DFT results

crystal  space group  method  remark  result
TiNbVSi$_6$  No. 3  SevenNet-l3i5 (machine-learned potential)  -  ΔH$_f$ -0.52 eV per atom
Sc2In3GaN6  Cm  PET-OMat-S (machine-learned potential)  -  average volume per atom 12.1 Å³ per atom
Au$_2$GaBC$_2$  No. 187  SevenNet-0 (machine-learned potential)  -  average volume per atom 12.5 Å³ per atom
La$_2$ScTaO$_7$  No. 65  SevenNet-0+D3(BJ) (machine-learned potential)  without LO-TO splitting  highest Γ-point phonon frequency 735 1/cm